Simulation summary

Cd$_{2}$Zn$_{4}$Mg$_{3}$Se$_{9}$ (space group Cm) by DFT-LDA (remark: doubtful: it includes the strain energy of another functional's geometry) -> excess enthalpy over a mechanical mixture of P3m1 MgCd$_{2}$Se$_{3}$ and P3m1 MgZn$_{2}$Se$_{3}$ -0.840 meV per atom